DFT results

formula  symmetry  theory  result
strontium calcium arsenide (Sr2Ca3As3)  P6_3/mcm  r2SCAN+rVV10  average QTAIM atomic volume of Sr 19.4 Å3; average QTAIM atomic volume of Ca 17.6 Å3; average QTAIM atomic volume of As 43.7 Å3
manganese palladium antimonide (Mn3Pd12Sb)  P4/mmm  r2SCAN meta-GGA  Mn 3d PDOS per atom integrated over occupied states 5.4; occupied Mn 3d band centre relative to EF -2.89 eV; Pd 4d PDOS per atom integrated over occupied states 9.4; occupied Pd 4d band centre relative to EF -2.71 eV; Sb 5s PDOS per atom integrated over occupied states 1.6; occupied Sb 5s band centre relative to EF -9.79 eV
YSbOSe2  P4/nmm  r2SCAN+rVV10  g(EF) 0.010 per eV per atom
Ca2CuZn3Ge4  P-4m2  r2SCAN meta-GGA  mean imaginary dielectric constant ε₂ due to interband transitions at wavelengths of 800 to 2500 nm 23
intermetallic TaNbSn  I4mm  r2SCAN meta-GGA  average QTAIM atomic volume of Ta 18.5 Å3; average QTAIM atomic volume of Nb 17.2 Å3; average QTAIM atomic volume of Sn 21.4 Å3
SrRh3Cu2  P6/mmm  r2SCAN meta-GGA  heat of formation -0.12 eV per atom
C9H14N3O10S3Sm  P-1  r2SCAN+rVV10  mean Bader charge on nitrogen atoms -1.27 e; mean Bader charge on hydrogen atoms 0.41 e; mean Bader charge on samarium atoms 2.33 e; mean Bader charge on carbon atoms 0.87 e; mean Bader charge on oxygen atoms -1.27 e; mean Bader charge on sulfur atoms 0.21 e
intermetallic ScZr2Ga2  P4/mbm  r2SCAN meta-GGA  ε2^inter(3 eV) 11; ε2^inter(5 eV) 7.7
manganese platinum germanide (MnPt6Ge)  P4/mmm  r2SCAN meta-GGA  magnetic moment per atom 0.00 μB/atom
C7H4FO5PZn2  P21/c  r2SCAN+rVV10  calculated minimum direct band gap 3.91 eV
barium nickel fluoride (Ba2NiF6)  I4/mmm  r2SCAN+U  valence-band separation Ev1 − Ev2 within the VBM spin channel 0.00 eV
intermetallic Hf5FeRu4  P4/mmm  r2SCAN meta-GGA  C11 392 GPa; C12 102 GPa; C13 103 GPa; C33 388 GPa; C44 82.2 GPa; C66 84.3 GPa
iridium silicide (IrSi2)  Cmce  r2SCAN meta-GGA  mean Bader charge on iridium atoms -1.98 e; mean Bader charge on silicon atoms 0.99 e
plutonium phosphide (PuP5)  P2_1/m  r2SCAN meta-GGA  m* of holes at 8° from the a-axis 0.90 m_e; effective mass of holes in the b direction 2.2 m_e; hole eff. mass (8° from ab-plane normal) 2.7 m_e
Zn2GeSe4  I-42m  r2SCAN shifted to the HSE06 gap  calculated absorption onset relative to the band gap 0.06 eV; photon energy at which the direct absorption coefficient reaches 10 μm⁻¹ 3.04 eV; α_direct at λ = 589 nm 0.00 per μm; ideal solar cell efficiency for a 0.5 μm thick absorber with direct absorption only 10.7 %
C12H30Cl2N2NiO6  P-1  r2SCAN+rVV10  energy above the ground-state hull 157 meV/atom; cohesive energy per atom 4.14 eV per atom; theoretical density 1.69 g/cm^3